Simulation summary

crystal & space group & functional & calculated VBM–CBM gap [eV] \\
\hline
NaZnN & Cmme & r²SCANh & 2.01 \\
triclinic BaGeB₂O₆ & P1, triclinic & HSE06 & 6.47 \\
monoclinic Si₃N₂H₃Cl₇ & Cm, monoclinic & HSE06 & 6.97 \\
tetragonal Co₂LaAs₂ & I4/mmm, tetragonal & PBE & 0.00 \\
rhombohedral ThMgF₆ & R-3, rhombohedral & HSE06 & 9.36 \\
hexagonal GaRh₃LaGe & P-6m2, hexagonal & r²SCAN & 0.00 \\
rhombohedral Bi₂AgSbO₆ & R3, rhombohedral & DD-r²SCANH with spin-orbit coupling & 3.68 \\
monoclinic VFeSiO₄ & C2/c, monoclinic & r²SCAN+U & 2.08 \\